an isolated pair of neutral Xe and Re atoms, lowest electronic state found, spin-unrestricted by scalar-relativistic r²SCAN -> net number of unpaired spins (0.4 Å apart) 1, net number of unpaired spins (0.45 Å apart) 1, net number of unpaired spins (0.5 Å apart) 1, net number of unpaired spins (0.6 Å apart) 1, net number of unpaired spins (0.7 Å apart) 3, net number of unpaired spins (0.8 Å apart) 1
Ir(111), with a quarter layer of O in fcc hollows (2×2), C atom (in C2H5Zn; bonded to 2 H, C and Zn) of reacted ZnEt2 (split into C2H5Zn (on Ir) and C2H5 (on Ir)), coverage 0.98 per nm² by r²SCAN ΔSCF on r²SCAN+rVV10 geometries (remark: not checked against measurements; other products may be lower) -> core-level C 1s binding-energy shift (relative to C bonded to 2 H, C and Zn in gaseous ZnEt2, after adding the adsorbate-free surface's work function) -1.00 eV, initial-state part of the C 1s shift (relative to C bonded to 2 H, C and Zn in gaseous ZnEt2, after adding the adsorbate-free surface's work function) 1.06 eV, final-state (screening) part of the C 1s shift (relative to C bonded to 2 H, C and Zn in gaseous ZnEt2, after adding the adsorbate-free surface's work function) -2.06 eV
the reaction CH3CH2I* → CH2CH2I* + H* on Cu(111) by rev-vdW-DF2 (remark: a reactant or product has no intact minimum) -> C-H distance in the transition state (breaking bond) 1.78 Å, magnitude of the transition state's imaginary frequency (rigid slab) 771 cm-1, net Bader charge on the adsorbate in the transition state -0.20 e, zero-point correction to the forward barrier -0.18 eV
the reaction MoO2(NH2)Br* → MoO2(HBr)(NH)* on Mo/N-terminated β-Mo2N(001) by harmonic transition-state theory on r²SCAN+rVV10//rev-vdW-DF2 (remark: the same calculation in rev-vdW-DF2 missed its lab check on barriers; the program warned about an electronic state; only an estimate, as no saddle converged) -> log10 of the forward rate constant in s⁻¹ (200 °C) -15.3, log10 of the forward rate constant in s⁻¹ (300 °C) -10.0, log10 of the forward rate constant in s⁻¹ (400 °C) -6.2, log10 of the backward rate constant in s⁻¹ (300 °C) 13.1
niobium metal, diffusion of interstitial H, path: the lowest for long-range travel by DFT-PBEsol (remark: this method makes the host too soft in shear; an unconfirmed saddle; this method missed its lab check) -> migration barrier at a hydrostatic volume change of -1.5% 0.144 eV, migration barrier at a hydrostatic volume change of +1.5% 0.142 eV, migration barrier at -2% biaxial strain in the (110) plane in the most favourable orientation 0.112 eV, migration barrier at +2% biaxial strain in the (110) plane in the most favourable orientation 0.077 eV, migration barrier at -1% strain under uniaxial stress along [100] in the most favourable orientation 0.128 eV, migration barrier at +1% strain under uniaxial stress along [100] in the most favourable orientation 0.111 eV
Ni2 cluster adsorbed on the bare TiN(111) surface with Ti termination, lowest form found, unreacted with the surface by r²SCAN+rVV10 (remark: this method missed its lab check; the program warned about an electronic state; the slab's magnetism may be an artefact) -> binding energy per atom against isolated adatoms (positive if bound) 0.11 eV, energy to detach one atom as an isolated adatom 0.22 eV, energy per atom relative to the bulk metal 0.24 eV, binding energy per atom against free atoms (positive if bound) 4.61 eV
gas-phase EI fragmentation TeH(CF₃) + e⁻ → [Te(CF₃)]⁺ + H + 2e⁻ by r²SCAN-D4//ωB97X-D3(BJ) (remark: not checked against measurements) -> thermochemical threshold energy at 0 K 11.86 eV
the gas-phase dissociation GaCl2(OSiMe3)⁻ → GaCl2 + OSiMe3⁻ by ωB97M-V//ωB97X-D3(BJ) (remark: not checked against measurements) -> dissociation energy at 0 K 3.18 eV
Ru thermal ALD on Ru(10-15) with Ru(DMBD)(CO)₃ as the precursor and N₂H₄ as the co-reactant, doses: 10 Pa for 2 s then 100 Pa for 10 s, with 5 s purges, dmbd: 2,3-dimethylbutadiene by a mean-field microkinetic model on RPBE//rev-vdW-DF2 (worse than guessing on published processes) (remark: this model missed its lab check; every site acts as a step edge in the model; the model has no sink for the precursor's carbon, so any that stays limits growth; no growth of Ru; that may be false, as this functional puts deposition too far uphill; not yet steady) -> net Ru growth per cycle (100 °C) 0.043 atoms/nm²
gaseous Zr(SH)3, name: tris(sulfanyl)zirconium by ωB97X-D3(BJ) -> zero-point energy 0.694 eV, lowest harmonic wavenumber 53 cm-1, highest harmonic wavenumber 2719 cm-1
V_O + NH complex near the a-SiO₂/a-InGaZnO₄ interface, 6.4 Å into the amorphous InGaZnO4 from interface 1 by HISS (remark: one site in one model; a metastable level in HSE06; the passivant doesn't stay bonded at the defect; includes a wider rearrangement of the stack; an unsure charge correction; the same calculation in HSE06 missed its lab check) -> transition level above valence band of amorphous InGaZnO4 (+2/+1) 2.52 eV
the fcc Ir(111) / 4 atomic planes of bcc Nb(110) / fcc Ir(111) junction, listed from the bottom up, matched at 6:5:6 surface cells, strained by up to 0.8%, each crystal's close-packed rows turned from the last one's by 19° then 19°, the two leads aligned by RPBE (remark: the same calculation in r2SCAN missed its lab check; an idealized interface) -> work of adhesion (between the Nb and the upper Ir) 4.52 J/m²
Si(100)-(2×1), with one H on each dimer atom, etch step (*Si)2(*SiH)CF + HF(g) → (*Si)2CHF + *SiHF (HF breaking the C-Si dimer bond; C in place of the reacting Si atom), 1.18 nm² cell by transition-state theory on HSE06-D3(BJ)//r²SCAN+rVV10 (remark: r2SCAN+rVV10 missed its lab check on barriers) -> log10 of the rate of crossing the barrier in s⁻¹ (from the gas at 1 Torr, per free site, 25 °C) -21.7, log10 of the rate of crossing the barrier in s⁻¹ (from the gas at 1 Torr, per free site, 250 °C) -10.9, log10 of the rate of crossing the barrier in s⁻¹ (from the gas at 1 Torr, per free site, 600 °C) -5.1, log10 of the rate constant of crossing the barrier in s⁻¹ (from the adsorbed state, 25 °C) -15.8, log10 of the rate constant of crossing the barrier in s⁻¹ (from the adsorbed state, 250 °C) -3.6
Co3 cluster on Ti(0001), lowest form found, unreacted with the surface by r²SCAN+rVV10 (remark: this method missed its lab check; the slab's magnetism may be an artefact; its magnetic state differs between methods; the reference is hcp Co, though this method puts fcc lower) -> energy per atom relative to the bulk metal 0.46 eV
interstitial H in amorphous In-Ga-Zn oxide (In:Ga:Zn = 5:1:3), 168-atom sample no. 6 by hybrid DFT (HSE06) (remark: a learned potential made the glass; not checked against measurements; the RPA puts such levels lower in energy) -> transition level below conduction band (+1/-1, between each charge's most stable site, counting only the hydride at -1) -1.27 eV, transition level below conduction band (+1/-1, between each charge's most stable site) -0.92 eV
one Ar atom on free-standing graphene with a divacancy whose 4 rim atoms are replaced by O, in its physisorption well by r²SCAN+rVV10 -> net spin moment 0.00 μB
reaction H2* → 2 H* on Ni-terminated δ-Ni2Si(100) (axes b < a < c) by r²SCAN+rVV10//rev-vdW-DF2 (remark: the same calculation in rev-vdW-DF2 missed its lab check) -> activation barrier from the adsorbed reactant 0.41 eV, energy of the transition state relative to the gas-phase reactant -0.32 eV
amorphous In-Ga-O with In:Ga = 2:1, In atom (with a share of the trapped electrons; neighbours O at 2.17, 2.19, 2.22 and 2.29 Å; nearest metal In at 2.97 Å; 3.59 Å from the defect) at interstitial H (charge -1; as a hydroxyl; nearest metals In at 2.4 Å, In at 2.6 Å, In at 2.7 Å, In at 2.8 Å and Ga at 3.1 Å) by HSE06 ΔSCF on r²SCAN geometries (remark: not checked against measurements; a learned potential made the glass; metals trap two of the electrons, and in HSE06 such forms are almost never as stable as charge +1; without the cell's charged background, about 0.2 eV higher per unit of positive charge) -> core-level In 3d binding-energy shift (relative to its element's mean in the defect-free film) -0.39 eV
[GeF₄(H₂O)₂] in water, octahedral, singlet by B3LYP-D4/C-PCM with 12 explicit outer waters -> mean bond length from Ge to F 1.813 Å, mean bond length from Ge to water 1.937 Å, number of hydrogen bonds donated to the outer waters 4, number of hydrogen bonds accepted from the outer waters 3
clean cobalt (0001) surface, ordered monolayer of the carboxylic acid C9H18O2 (R-COOH → RCOO* + ½ H2, R = octyl), 3.81 molecules per nm², 1 per cell by rev-vdW-DF2 (remark: this kind of calculation missed its lab check; such tilts were far too large) -> tilt of the tails from the surface normal 48 degrees
amorphous In-Zn-O with In:Zn = 5:1, O atom (bonded to 3 In and 1 Zn; 3.67 Å from the defect) at an O vacancy (charge +2; the missing O was bonded to 4 In and 1 Zn; nearest metals Zn at 2.2 Å, In at 2.5 Å, In at 2.6 Å, In at 2.7 Å and In at 2.8 Å) by DFT (r2SCAN) (remark: not checked against measurements; a learned potential made the glass; without the cell's charged background, about 0.2 eV higher per unit of positive charge; with the core hole its sign may differ) -> initial-state O 1s binding-energy shift (relative to its element's mean in the defect-free film) 0.56 eV, initial-state O 1s binding-energy shift (relative to the same atom without the defect) 0.20 eV
zirconium disilicide in Cmcm, Cu(Si), the 4c Si site whose nearest neighbor is Si at 2.39 Å by DFT-PBEsol (remark: not checked against measurements) -> formation energy relative to that of Cu's most stable site (extreme Zr-rich limit, where a native defect costs no energy) 0.01 eV, formation energy relative to that of Cu's most stable site (extreme Si-rich limit, where a native defect costs no energy) 0.81 eV, formation energy relative to that of Cu's most stable site (chemical potentials midway between their two extremes) 0.01 eV
gaseous Cu(Me-amd)2, Me-amd: N,N'-dimethylacetamidinato by PBE0-D3(BJ) -> Cu-N distance (centre to ligand) 1.985 Å, intrinsic atomic orbital charge on the central Cu 1.15 e, Bader charge on the central Cu 1.10 e
nickel monoaluminide(430) in Pm-3m, unreconstructed, vicinal to (110), lowest-energy edge termination in PBEsol at midway chemical potentials, whose least coordinated atom is Al with 8 neighbours, with 0.5 more Al atoms per period than the crystal and its terraces would have by LDA on rescaled PBEsol geometries (remark: not checked against measurements) -> surface energy (chemical potentials midway between the pure elements' limits) 1.98 J/m²